First-principles data

We ran HSE06 on the boron–calcium complex (BAl–CaAl) in w-AlN (most favourable atomic arrangement for each defect charge) (remark: it may have changed its form; not checked against measurements) and found that its thermodynamic transition level ε(0/-1) relative to the valence band maximum under -2% biaxial strain in the (001) plane is 1.589 eV.